Simulation summary

Q: What does SOGGA give for a Pt2AuTe3(0001) slab in No. 164 (15.3 Å thick film) (remark: doubtful: it includes the strain energy of another functional's geometry)?
A: The surface energy σ is 0.37 J m-2.